Calculated properties

crystal	space group	method	result
LaY2Al	P4/mmm	r2SCAN	interband part of Im ε(ω) at a photon energy of 3 eV 13; interband part of Im ε(ω) at a photon energy of 5 eV 3.8
Sc4IrGe8	Pmm2	r2SCAN	interband part of Im ε(ω) at a photon energy of 0.5 eV 98; interband part of Im ε(ω) at a photon energy of 0.75 eV 69; interband part of Im ε(ω) at a photon energy of 1 eV 41; interband part of Im ε(ω) at a photon energy of 1.25 eV 27; interband part of Im ε(ω) at a photon energy of 1.5 eV 22; interband part of Im ε(ω) at a photon energy of 2 eV 20
Mg2Ir2Si3	C2/m	r2SCAN	interband part of Im ε(ω) at a photon energy of 3 eV 11; interband part of Im ε(ω) at a photon energy of 5 eV 10
CaAu2ZnGa	I-4m2	r2SCAN	interband part of Im ε(ω) at a photon energy of 3 eV 4.6; interband part of Im ε(ω) at a photon energy of 5 eV 5.8
Rb2Cu2AuBr6	C2/m	r²SCAN+rVV10	interband part of Im ε(ω) at a photon energy of 0.5 eV 1.6; interband part of Im ε(ω) at a photon energy of 0.75 eV 3.8; interband part of Im ε(ω) at a photon energy of 1 eV 2.2; interband part of Im ε(ω) at a photon energy of 1.25 eV 1.2; interband part of Im ε(ω) at a photon energy of 1.5 eV 1.1; interband part of Im ε(ω) at a photon energy of 2 eV 1.3
Li3CmBi2	P-3m1	r2SCAN	interband part of Im ε(ω) at a photon energy of 3 eV 14; interband part of Im ε(ω) at a photon energy of 5 eV 11
Sc4Cu3Ga16	P4/mmm	r2SCAN	interband part of Im ε(ω) at a photon energy of 0.5 eV 108; interband part of Im ε(ω) at a photon energy of 0.75 eV 67; interband part of Im ε(ω) at a photon energy of 1 eV 53; interband part of Im ε(ω) at a photon energy of 1.25 eV 43; interband part of Im ε(ω) at a photon energy of 1.5 eV 37; interband part of Im ε(ω) at a photon energy of 2 eV 33
Nb4MoIr5	P4/mmm	r2SCAN	interband part of Im ε(ω) at a photon energy of 3 eV 28; interband part of Im ε(ω) at a photon energy of 5 eV 14
Ta4MnNi	I422	r2SCAN	interband part of Im ε(ω) at a photon energy of 0.5 eV 93; interband part of Im ε(ω) at a photon energy of 0.75 eV 64; interband part of Im ε(ω) at a photon energy of 1 eV 51; interband part of Im ε(ω) at a photon energy of 1.25 eV 40; interband part of Im ε(ω) at a photon energy of 1.5 eV 36; interband part of Im ε(ω) at a photon energy of 2 eV 26
Ti2VPdN	P4/mmm	r2SCAN	interband part of Im ε(ω) at a photon energy of 3 eV 14; interband part of Im ε(ω) at a photon energy of 5 eV 8.4
Sr6Au5P	Immm	r2SCAN	interband part of Im ε(ω) at a photon energy of 0.5 eV 60; interband part of Im ε(ω) at a photon energy of 0.75 eV 28; interband part of Im ε(ω) at a photon energy of 1 eV 15; interband part of Im ε(ω) at a photon energy of 1.25 eV 11; interband part of Im ε(ω) at a photon energy of 1.5 eV 9.2; interband part of Im ε(ω) at a photon energy of 2 eV 9.4
HfNb2C3	Immm	r2SCAN	interband part of Im ε(ω) at a photon energy of 0.5 eV 28; interband part of Im ε(ω) at a photon energy of 0.75 eV 34; interband part of Im ε(ω) at a photon energy of 1 eV 19; interband part of Im ε(ω) at a photon energy of 1.25 eV 13; interband part of Im ε(ω) at a photon energy of 1.5 eV 9.4; interband part of Im ε(ω) at a photon energy of 2 eV 7.3
Zr3PtC	Imma	r2SCAN	interband part of Im ε(ω) at a photon energy of 0.5 eV 32; interband part of Im ε(ω) at a photon energy of 0.75 eV 26; interband part of Im ε(ω) at a photon energy of 1 eV 24; interband part of Im ε(ω) at a photon energy of 1.25 eV 27; interband part of Im ε(ω) at a photon energy of 1.5 eV 24; interband part of Im ε(ω) at a photon energy of 2 eV 16
Hf2RhAl3	R-3m	r2SCAN	interband part of Im ε(ω) at a photon energy of 0.5 eV 73; interband part of Im ε(ω) at a photon energy of 0.75 eV 43; interband part of Im ε(ω) at a photon energy of 1 eV 39; interband part of Im ε(ω) at a photon energy of 1.25 eV 30; interband part of Im ε(ω) at a photon energy of 1.5 eV 26; interband part of Im ε(ω) at a photon energy of 2 eV 18
Ti2W5	R-3m	r2SCAN	interband part of Im ε(ω) at a photon energy of 0.5 eV 90; interband part of Im ε(ω) at a photon energy of 0.75 eV 49; interband part of Im ε(ω) at a photon energy of 1 eV 38; interband part of Im ε(ω) at a photon energy of 1.25 eV 34; interband part of Im ε(ω) at a photon energy of 1.5 eV 27; interband part of Im ε(ω) at a photon energy of 2 eV 25
VWN	P4/nmm	r2SCAN	interband part of Im ε(ω) at a photon energy of 0.5 eV 80; interband part of Im ε(ω) at a photon energy of 0.75 eV 64; interband part of Im ε(ω) at a photon energy of 1 eV 39; interband part of Im ε(ω) at a photon energy of 1.25 eV 24; interband part of Im ε(ω) at a photon energy of 1.5 eV 20; interband part of Im ε(ω) at a photon energy of 2 eV 25
CaSc4Cu5	P4/mmm	r2SCAN	interband part of Im ε(ω) at a photon energy of 3 eV 7.2; interband part of Im ε(ω) at a photon energy of 5 eV 7.3
ZrTi3Ru2	P4/mmm	r2SCAN	interband part of Im ε(ω) at a photon energy of 3 eV 26; interband part of Im ε(ω) at a photon energy of 5 eV 11
SrCaRhZn	R3m	r²SCAN+rVV10	interband part of Im ε(ω) at a photon energy of 3 eV 6.8; interband part of Im ε(ω) at a photon energy of 5 eV 2.0
PrMgNi4	F-43m	r2SCAN	interband part of Im ε(ω) at a photon energy of 3 eV 11; interband part of Im ε(ω) at a photon energy of 5 eV 10
LaMg3Pd2	P6/mmm	r2SCAN	interband part of Im ε(ω) at a photon energy of 3 eV 7.7; interband part of Im ε(ω) at a photon energy of 5 eV 4.7
Ba2Au2SnP	P-6m2	r2SCAN	interband part of Im ε(ω) at a photon energy of 0.5 eV 6.5; interband part of Im ε(ω) at a photon energy of 0.75 eV 8.5; interband part of Im ε(ω) at a photon energy of 1 eV 9.1; interband part of Im ε(ω) at a photon energy of 1.25 eV 15; interband part of Im ε(ω) at a photon energy of 1.5 eV 16; interband part of Im ε(ω) at a photon energy of 2 eV 10
VMo2Si	Ama2	r2SCAN	interband part of Im ε(ω) at a photon energy of 3 eV 27; interband part of Im ε(ω) at a photon energy of 5 eV 10
Sr3Ni7B2	R-3m	r2SCAN	interband part of Im ε(ω) at a photon energy of 3 eV 10; interband part of Im ε(ω) at a photon energy of 5 eV 6.7
Nb4NiBi2	I4/mcm	r2SCAN	interband part of Im ε(ω) at a photon energy of 0.5 eV 70; interband part of Im ε(ω) at a photon energy of 0.75 eV 41; interband part of Im ε(ω) at a photon energy of 1 eV 27; interband part of Im ε(ω) at a photon energy of 1.25 eV 28; interband part of Im ε(ω) at a photon energy of 1.5 eV 27; interband part of Im ε(ω) at a photon energy of 2 eV 27
La5RuTe2	Pbam	r²SCAN+rVV10	interband part of Im ε(ω) at a photon energy of 0.5 eV 102; interband part of Im ε(ω) at a photon energy of 0.75 eV 54; interband part of Im ε(ω) at a photon energy of 1 eV 35; interband part of Im ε(ω) at a photon energy of 1.25 eV 23; interband part of Im ε(ω) at a photon energy of 1.5 eV 16; interband part of Im ε(ω) at a photon energy of 2 eV 13
TaVB4	P6/mmm	r2SCAN	interband part of Im ε(ω) at a photon energy of 3 eV 9.4; interband part of Im ε(ω) at a photon energy of 5 eV 9.1
SnSbTe2	P4/mmm	r²SCAN+rVV10	interband part of Im ε(ω) at a photon energy of 0.5 eV 39; interband part of Im ε(ω) at a photon energy of 0.75 eV 36; interband part of Im ε(ω) at a photon energy of 1 eV 75; interband part of Im ε(ω) at a photon energy of 1.25 eV 75; interband part of Im ε(ω) at a photon energy of 1.5 eV 38; interband part of Im ε(ω) at a photon energy of 2 eV 20
Cu3TeS4	Pmn21	r2SCAN	interband part of Im ε(ω) at a photon energy of 0.5 eV 13; interband part of Im ε(ω) at a photon energy of 0.75 eV 4.3; interband part of Im ε(ω) at a photon energy of 1 eV 6.2; interband part of Im ε(ω) at a photon energy of 1.25 eV 18; interband part of Im ε(ω) at a photon energy of 1.5 eV 14; interband part of Im ε(ω) at a photon energy of 2 eV 15
Ti6Sn2Si	P-62m	r2SCAN	interband part of Im ε(ω) at a photon energy of 0.5 eV 41; interband part of Im ε(ω) at a photon energy of 0.75 eV 55; interband part of Im ε(ω) at a photon energy of 1 eV 34; interband part of Im ε(ω) at a photon energy of 1.25 eV 36; interband part of Im ε(ω) at a photon energy of 1.5 eV 29; interband part of Im ε(ω) at a photon energy of 2 eV 13
Y5SiS5	C2/m	r2SCAN	interband part of Im ε(ω) at a photon energy of 0.5 eV 2.6; interband part of Im ε(ω) at a photon energy of 0.75 eV 0.87; interband part of Im ε(ω) at a photon energy of 1 eV 2.2; interband part of Im ε(ω) at a photon energy of 1.25 eV 2.2; interband part of Im ε(ω) at a photon energy of 1.5 eV 3.1; interband part of Im ε(ω) at a photon energy of 2 eV 5.7
Ti2Pd8Zn	C2/m	r2SCAN	interband part of Im ε(ω) at a photon energy of 3 eV 19; interband part of Im ε(ω) at a photon energy of 5 eV 6.3